DFT results

A (001) film of Sc6Ag5Sn (parent-cubic {110} orientation, with a thickness of about 7 Å) was studied in WC, where its density of states N(E) averaged over approximately EF ± 0.2 eV equals 1.153 states/eV per atom.
Li3CeBi2 (P-3m1, #164) was studied in HSEsol, where its largest on-site spin moment equals 0.994 μ_B.
Within LDA, InAl2PSb2(11-20) surface (P3m1, #156) (8.5 Å thick film) is found to have a valence band maximum below the vacuum level of 5.1 eV.
Within LDA+U, the (0001) surface of PuCl3 (P63/m) (8.3 Å film) is found to have a largest on-site spin moment of 4.721 μ_B.
A neutral Y vacancy in a sheet of YHBrI (36-atom cell) was studied in vdW-DF2 (remark: doubtful), where its valence band maximum below the vacuum level equals 5.9 eV.
Hf substituting for Zr in ZrTiN (Pmmn) (25% Hf) was studied in HISS, where its density of states N(E) averaged over approximately EF ± 0.4 eV equals 0.479 states/eV per atom.
Within TM, CsRbBr2F12 (R-3m, #166) (remark: doubtful: it includes the strain energy of another functional's geometry) is found to have a formation energy referenced to the R-3m phases of CsBrF6 and RbBrF6 of 1.521 meV atom⁻¹.
Within PBEsol+DMFT, Hf4TiZn5 (P4/mmm, #123) is found to have a largest paramagnetic-state d-shell local moment at long times of 0.192 μ_B, a largest instantaneous d-shell magnetic moment of 1.739 μ_B and a QP mass enhancement of 1.085.
Within r2SCAN, RbLaS2(11-20) surface (R-3m, #166) (8.5 Å thick film) is found to have a valence band maximum below the vacuum level of 4.5 eV.
The point defect Ni_Zr in Zr3O (P6322, #182) (1 in every 18 substituted) was studied in r2SCAN-L, where its density of states N(E) averaged over approximately EF ± 0.4 eV equals 0.705 states/eV per atom.
Within PBEsol, the point defect In_Ir in FeIr3 (Pm-3m, #221) (1 in every 24 substituted) (remark: doubtful) is found to have a density of states N(E) averaged over approximately EF ± 0.4 eV of 1.089 states/eV per atom, a spin polarization ratio near the Fermi energy of -1.82 %, a total magnetization of the cell of 0.258 μ_B and a largest on-site spin moment of 2.396 μ_B.
A sheet of vanadium(IV) selenide (P-6m2, #187) (3-layer-thick film) was studied in rVV10, where its total magnetic moment per atom equals 0.3 μ_B/atom.
Within r2SCAN, the point defect v_C^0 (next to 5 Ta and 1 Ti) in Ta3TiVC5 (I4mm, #107) (50-atom supercell, referenced to the pure elements) is found to have a formation energy E_f of 0.7 eV.
PdAu4In(100) surface (C2/m, #12) (13.0 Å thick film) was studied in r2SCAN, where its E_vac − EF equals 4.8 eV.
The (010) surface of Sr2FeNbO6 (P21/c) (5.6 Å film) was studied in HSE06 (remark: not the ground state), where its total magnetic moment per atom equals 0.5 μ_B/atom.
Within PBEsol, the point defect S_O (site 1 of 2) in NaLa2TaO6 (R3, #146) (1 in every 24 substituted) is found to have a lattice constant a of 5.891 Å, a unit-cell edge length c of 14.59 Å, an average distance from the dopant atom to the nearest neighboring atom of 2.387 Å and a lattice volume change on a per-atom basis of 3.463 %.
CoNi2(0001) surface (P-3m1, #164) (18.0 Å thick film) was studied in WC, where its total magnetic moment per atom equals 1.0 μ_B/atom.
The point defect Zn_i^0 in Cd4Zn3S4Se3 (R3m, #160) (42-atom supercell, referenced to the pure elements) was studied in optB88-vdW (remark: doubtful: it includes the strain energy of another functional's geometry), where its formation energy E_f equals 2.2 eV.
Re substituting for Mo in VMoC (P3m1) (11.1% Re) was studied in PBEsol, where its density of states N(E) averaged over approximately EF ± 0.4 eV equals 0.495 states/eV per atom.
Y2NiF8(110) surface (C2/m, #12) (5.5 Å thick film) was studied in SOGGA, where its valence band maximum below the vacuum level equals 5.5 eV.
Within r2SCAN+D3(BJ)-ATM, the (110) surface of TiIrCuAl (F-43m) (4.3 Å film) is found to have an E_vac − EF of 4.4 eV.
Ir2ZnGa (Cmmm) was studied in r2SCAN+SOC, where its density of states N(E) averaged over approximately EF ± 0.4 eV equals 0.282 states/eV per atom.
The (11-20) surface of Ca2Cu3 (P-3m1) (8.2 Å film) was studied in r2SCAN+rVV10, where its γ_surf equals 1.0 J/m^2.
Within vdW-DF, MgLa2(001) surface (Cmcm, #63) (8.6 Å thick film) (remark: doubtful: it includes the strain energy of another functional's geometry) is found to have a γ_surf of 0.9 J/m^2.
FeAl6Ge2 (P-62m, #189) was studied in r2SCAN, where its volume per atom equals 16 Å^3/atom.
Within EAM (force field), Ta3TiMo5 (Cm, #8) is found to have a transverse elastic wave velocity in the polycrystal of 2.760 km/s and a θD^el of 361.2 K.
Within r2SCAN, the point defect C_i^0 in Nb3Mo13 (Amm2, #38) (32-atom simulation cell) is found to have a density of states N(E) averaged over approximately EF ± 0.4 eV of 0.550 states/eV per atom.
The point defect Li_i^0 in RbAg3CdC6N6 (P312, #149) (34-atom simulation cell) was studied in PBEsol, where its greatest distance moved by any host atom equals 0.774 Å.
MgZn3In4As4Se4 (R3m, #160) was studied in r2SCAN, where its formation enthalpy equals -0.6 eV per atom.
The point defect Sb_Al in B2 ruthenium monoaluminide (Pm-3m, #221) (25% Sb substitution) was studied in HSE06, where its density of states N(E) averaged over approximately EF ± 0.4 eV equals 0.253 states/eV per atom.
Within HSEsol, copper cadmium germanium sulfide (I-42m, #121) is found to have a photon energy at which the absorption coefficient reaches 10 μm⁻¹ of 2.549 eV, a reflectance at 589 nm of 24.31 %, a refractive index n (λ = 589 nm) of 2.921, an absorption index k at 589 nm of 0.247, a refractive index n (λ = 193 nm) of 2.714 and an absorption index k at 193 nm of 1.493.
Within r2SCAN, Pt5Pd(110) surface (P4/mmm, #123) (5.9 Å thick film) is found to have a density of states N(E) averaged over approximately EF ± 0.2 eV of 1.720 states/eV per atom.